1. yttrium scandium selenide (YScSe₃) in Pnma, orthorhombic: HSE06, on the structure from r²SCAN+rVV10, of the electrons alone, at long wavelengths birefringence Δn calculated with HSE06 0.091, n_HSE06 2.817